Calculated properties

| crystal | theory | remark | barrier for exchange with a surface atom [eV] |
|---|---|---|---|
| a single Mo adatom on two layers of pseudomorphic Pd on W(110) | r2SCAN+rVV10 | not checked against measurements; the adatom is metastable, as it's lower once it enters or rearranges the surface; it may sink or react before it hops; the added element's arrangement is assumed | 0.295 |
| single W adatom on Co-substituted Cu(100) (Co in 1/4 of the top layer) | r2SCAN+rVV10 | not checked against measurements; the adatom is metastable, as it's lower once it enters or rearranges the surface; probably depends on the cell's size; functionals disagree on its spin; the added element's arrangement is assumed | 0.601 |